compound; space group; functional; average DOS within approximately ±0.2 eV of the Fermi level [states/eV per atom]; G_H [GPa]; E_VRH [GPa]; C11 [GPa]; C12 [GPa]; C13 [GPa]
TiNbNi2Zn2; P-3m1; DFT (PBEsol); 0.427; 77.17; 201.4; 305.4; 128.2; 91.32